Computed values

Within r2SCAN meta-GGA, a neutral vacant C site (Va_C) in hafnium vanadium chromium carbide Hf2VCrC3 [Cm, monoclinic] is found to have a change in net magnetic moment per vacancy of 1.44 Bohr magnetons.

Within r2SCAN meta-GGA, a neutral O vacancy in Cu6MgO8 [Fm-3m] is found to have a change in net magnetic moment per vacancy of -0.71 Bohr magnetons.

Within r2SCAN meta-GGA, a neutral vacant Ag site (Vac_Ag) in chalcopyrite silver indium telluride is found to have a change in net magnetic moment per vacancy of 0.00 Bohr magnetons.

A neutral vacant La site (Vac_La) in lanthanum iridium arsenide La5IrAs4 [I4/m, tetragonal] was studied in r²SCAN+rVV10, where its change in net magnetic moment per vacancy equals 1 Bohr magnetons.